[r²SCAN] substitutional N on an O site near the amorphous Al2O3/amorphous InGa3Zn2O8 interface, at a depth of 6.3 Å in amorphous InGa3Zn2O8 from interface 1, with 1 Ga, 2 In and 1 Zn nearest neighbors (remark: one site in one model; a metastable level in HSE06; the glass itself may hold the carrier; includes a wider rearrangement of the stack; a lower state of another sort isn't counted; not converged with the cell's size; an unsure charge correction; the same calculation in HSE06 missed its lab check): (+5/+4) charge transition level above the a-InGa3Zn2O8 VBM = 1.25 eV, (+4/+3) charge transition level above the a-InGa3Zn2O8 VBM = 1.37 eV
[TASK] O_i point defect near the interface of a-HfO2 on a-InGa3Zn2O8, 1.1 Å into amorphous InGa3Zn2O8 from interface 1, bonded to 1 Hf + 1 O at charge +2 and to 1 Ga + 1 Hf + 1 In at charge -2 (remark: one site in one model; the glass itself may hold the carrier; the same calculation in HSE06 missed its lab check): (+2/+1) charge transition level above the a-InGa3Zn2O8 VBM = 0.54 eV, (+1/0) charge transition level above the a-InGa3Zn2O8 VBM = 0.82 eV